Task: estimate the RPBE result for the Ta5Nb2Te (100) surface (space group P2_1/c, monoclinic) (remark: on (100), next to Nb).
Answer: DFT-RPBE transition state energy for dissociative chemisorption of H2 0.69 eV and DFT-RPBE energy of side-by-side H2 dissociation products -0.77 eV

Q: What does RPBE give for the Mn2Cu2Sn3 (001) surface (space group Pnma, orthorhombic) (remark: on (001), next to Mn)?
A: The DFT-RPBE transition state energy for dissociative chemisorption of H2 is 0.10 eV.